Q: What does DFT-PBEsol give for a neutral Rh vacancy defect (VRh) (site 4 of 4) in Ti2Rh9Cu (P4/mmm, tetragonal) (48-atom cell, from the pure elements)?
A: The formation energy E_f is 2.13 eV.

Task: estimate the DFT-HSE06 result for a neutral Pt vacancy defect (VPt) in Y3Pt4Ge4 (C2/m, monoclinic) (33-atom cell, from the pure elements) (remark: doubtful: it includes the strain energy of another functional's geometry).
Answer: formation energy E_f 2.27 eV

Task: estimate the DFT-HSE06 result for neutral interstitial Zn (Zn_i) in Zn3Al2Zr3N8 (Cm, monoclinic) (32-atom cell, from the pure elements) (remark: doubtful: it includes the strain energy of another functional's geometry).
Answer: formation energy E_f 3.13 eV

Task: estimate the MACE-MPA-0 (machine-learned potential) result for neutral O in an interstitial position (O_i) in Mg7Au (Fm-3m, cubic) (64-atom cell, Au-rich).
Answer: formation energy E_f -4.75 eV

Task: estimate the DFT-HSE06 result for a neutral Ga vacancy (site 2 of 4) in Sc2TiGa9 (P4/mmm) (24-atom cell, from the pure elements) (remark: doubtful: it includes the strain energy of another functional's geometry).
Answer: formation energy E_f 0.64 eV

Q: What does DFT (LDA) give for a neutral Au vacancy defect (VAu) in Ca4PdAu2Ag (R-3m, rhombohedral) (32-atom cell, from the pure elements) (remark: doubtful: it includes the strain energy of another functional's geometry)?
A: The formation energy E_f is 1.56 eV.

Q: What does AM05 give for a neutral Cu-on-Pd antisite (8-fold site) in Pd3AgCu2 (P4/mmm) (24-atom cell, from the pure elements) (remark: doubtful: it includes the strain energy of another functional's geometry)?
A: The formation energy E_f is 0.03 eV.

Q: What does DFT-r2SCAN give for neutral C in an interstitial position (C_i) in AuSn3Te4 (R3m, rhombohedral) (32-atom cell, from the pure elements)?
A: The formation energy E_f is 4.10 eV.

Task: estimate the DFT-PBEsol result for a neutral Cr vacancy in CrNi3 (P63/mmc) (24-atom cell, Ni-rich).
Answer: formation energy E_f 1.37 eV

Task: estimate the r2SCAN+SOC result for neutral interstitial Ba (Ba_i) in BaGaAl (P3m1, trigonal) (54-atom cell, from the pure elements) (remark: doubtful: it includes the strain energy of another functional's geometry).
Answer: formation energy E_f 2.02 eV

Task: estimate the DFT-PBEsol result for a neutral Te vacancy (site 7 of 7) in Pb2Cd5Te7 (P1) (28-atom cell, from the pure elements).
Answer: formation energy E_f 1.98 eV

Task: estimate the DFT (LDA) result for a neutral Zn vacancy defect (VZn) in ZnN2O6 (Pa-3, cubic) (36-atom cell, from the pure elements) (remark: doubtful: it includes the strain energy of another functional's geometry).
Answer: formation energy E_f 5.77 eV

Q: What does DFT-PBEsol give for a neutral Cu vacancy defect (VCu) in AgCu2 (I4/mmm, tetragonal) (27-atom cell, Cu-rich)?
A: The formation energy E_f is 0.89 eV.

Task: estimate the vdW-DF3-opt1 result for a neutral Si vacancy defect (VSi) (next to 3 Hf, 5 Si and 2 Ti) in Hf2Ti2GeSi7 (C2, monoclinic) (24-atom cell, from the pure elements) (remark: doubtful: it includes the strain energy of another functional's geometry).
Answer: formation energy E_f 2.50 eV

Q: What does PET-OMat-S (machine-learned potential) give for a neutral W vacancy defect (VW) in W4Mo (I4/m, tetragonal) (25-atom cell, W-rich)?
A: The formation energy E_f is 3.25 eV.

Q: What does r2SCAN+D3(BJ)-ATM give for a neutral O vacancy defect (VO) (site 3 of 4) in Mg3Zn4O7 (Imm2, orthorhombic) (28-atom cell, from the pure elements) (remark: doubtful: it includes the strain energy of another functional's geometry)?
A: The formation energy E_f is 4.74 eV.

Q: What does r2SCAN+SOC give for neutral F in an interstitial position (F_i) in InGa5N5Sb (P3m1, trigonal) (36-atom cell, from the pure elements) (remark: doubtful: it includes the strain energy of another functional's geometry)?
A: The formation energy E_f is -3.90 eV.

Q: What does PET-OMat-S (machine-learned potential) give for a neutral Pt vacancy defect (VPt) (site 1 of 3) in TiPt3Si6 (P3m1, trigonal) (30-atom cell, from the pure elements)?
A: The formation energy E_f is 2.09 eV.

Task: estimate the TM result for a neutral Pt-on-In antisite in Pt6AgIn (P4/mmm) (32-atom cell, from the pure elements) (remark: doubtful: it includes the strain energy of another functional's geometry).
Answer: formation energy E_f 1.55 eV

Q: What does mBEEF give for a neutral S vacancy defect (VS) in Pb2STe (P-1, triclinic) (32-atom cell, from the pure elements) (remark: doubtful: it includes the strain energy of another functional's geometry)?
A: The formation energy E_f is 1.96 eV.

Q: What does MACE-MPA-0 (machine-learned potential) give for a neutral Ga vacancy in Sc4AgZnGa2 (R-3m) (32-atom cell, from the pure elements)?
A: The formation energy E_f is 2.20 eV.

Q: What does vdW-DF2 give for a neutral Zr vacancy in ZrZnGa2 (P4/mmm) (32-atom cell, from the pure elements) (remark: doubtful: it includes the strain energy of another functional's geometry)?
A: The formation energy E_f is 0.98 eV.

Task: estimate the OFR2 result for a neutral Si-on-Ge antisite defect (SiGe) (3-fold site) in Pt3Pd3Ge2Si (P3, trigonal) (27-atom cell, from the pure elements) (remark: doubtful: it includes the strain energy of another functional's geometry).
Answer: formation energy E_f -0.57 eV

Task: estimate the DFT-HSE06 result for a neutral Zr vacancy defect (VZr) (8-fold site) in Zr3Pd4Sb4 (P1, triclinic) (33-atom cell, from the pure elements) (remark: doubtful: it includes the strain energy of another functional's geometry).
Answer: formation energy E_f 2.87 eV